First-principles data

## Cu₂HgGeSSe₃ (Cm), Zn incorporated on the Cu sublattice, substitution level 1/8
DFT (r2SCAN) results
lattice constant a: 8.109 Å
lattice constant b: 8.222 Å
lattice constant c: 6.775 Å
mean distance from the doped site to its 4 nearest neighbours: 2.449 Å
change in volume per atom: 1.614 %